Rb2Sr2(CO3)3 (I2_13, #199); r2SCAN; number of 4p electrons per rubidium atom in filled states: 6.0; rubidium 4p band centre (filled states only, valence band top at zero): -9.50 eV; number of 2p electrons per carbon atom in filled states: 1.4; carbon 2p band centre (filled states only, valence band top at zero): -5.56 eV; number of 2p electrons per oxygen atom in filled states: 4.9; oxygen 2p band centre (filled states only, valence band top at zero): -2.74 eV
CrCoIr2 (Cmcm); r2SCAN; number of 3d electrons per chromium atom in filled states: 5.0; occupied Cr 3d band center relative to the Fermi level: -2.63 eV; number of 3d electrons per cobalt atom in filled states: 7.6; occupied Co 3d band center relative to the Fermi level: -3.03 eV; number of 5d electrons per iridium atom in filled states: 8.0; occupied Ir 5d band center relative to the Fermi level: -3.71 eV
SrAg2F4 (C2/m); r2SCAN; number of 4d electrons per silver atom in filled states: 9.9; silver 4d band centre (filled states only, valence band top at zero): -1.27 eV; number of 2p electrons per fluorine atom in filled states: 5.7; fluorine 2p band centre (filled states only, valence band top at zero): -3.44 eV
Sc8PdGa2 (C2/m, #12); r2SCAN; number of 3d electrons per scandium atom in filled states: 1.8; occupied Sc 3d band center relative to the Fermi level: -1.23 eV; number of 4d electrons per palladium atom in filled states: 9.2; occupied Pd 4d band center relative to the Fermi level: -4.02 eV; number of 4s electrons per gallium atom in filled states: 1.3; occupied Ga 4s band center relative to the Fermi level: -6.54 eV
Fe2IrPt2 (Immm, #71); r2SCAN; number of 3d electrons per iron atom in filled states: 6.4; occupied Fe 3d band center relative to the Fermi level: -3.79 eV; number of 5d electrons per iridium atom in filled states: 8.1; occupied Ir 5d band center relative to the Fermi level: -3.25 eV; number of 5d electrons per platinum atom in filled states: 9.0; occupied Pt 5d band center relative to the Fermi level: -3.68 eV
LaPd2Zn2 (I4/mmm); r2SCAN; number of 5d electrons per lanthanum atom in filled states: 2.2; occupied La 5d band center relative to the Fermi level: -2.44 eV; number of 4f electrons per lanthanum atom in filled states: 0.2; occupied La 4f band center relative to the Fermi level: -2.10 eV; number of 4d electrons per palladium atom in filled states: 9.4; occupied Pd 4d band center relative to the Fermi level: -3.32 eV
KGaCr2O8 (C2/m, #12); r2SCAN; number of 3d electrons per chromium atom in filled states: 3.9; chromium 3d band centre (filled states only, valence band top at zero): -3.65 eV; number of 2p electrons per oxygen atom in filled states: 4.7; oxygen 2p band centre (filled states only, valence band top at zero): -2.15 eV
SrLaCu2Si2 (P-3m1, #164); r2SCAN; number of 5d electrons per lanthanum atom in filled states: 2.1; occupied La 5d band center relative to the Fermi level: -2.39 eV; number of 4f electrons per lanthanum atom in filled states: 0.2; occupied La 4f band center relative to the Fermi level: -1.43 eV; number of 3d electrons per copper atom in filled states: 9.7; occupied Cu 3d band center relative to the Fermi level: -3.11 eV
CaBi4S7 (Cm); r²SCAN+rVV10; number of 6s electrons per bismuth atom in filled states: 2.0; bismuth 6s band centre (filled states only, valence band top at zero): -10.09 eV; number of 6p electrons per bismuth atom in filled states: 2.2; number of 3p electrons per sulfur atom in filled states: 4.8; sulfur 3p band centre (filled states only, valence band top at zero): -2.28 eV
SrSc4Ni5 (P4/mmm, #123); r2SCAN; number of 3d electrons per scandium atom in filled states: 2.0; occupied Sc 3d band center relative to the Fermi level: -2.11 eV; number of 3d electrons per nickel atom in filled states: 8.9; occupied Ni 3d band center relative to the Fermi level: -1.90 eV
CuHgSCl (Pbam, #55); r²SCAN+rVV10; number of 3p electrons per chlorine atom in filled states: 5.7; chlorine 3p band centre (filled states only, valence band top at zero): -3.85 eV
SrTiF5 (C2/c, #15); r²SCAN+U; number of 3d electrons per titanium atom in filled states: 1.9; titanium 3d band centre (filled states only, valence band top at zero): -3.38 eV; number of 2p electrons per fluorine atom in filled states: 5.7; fluorine 2p band centre (filled states only, valence band top at zero): -5.38 eV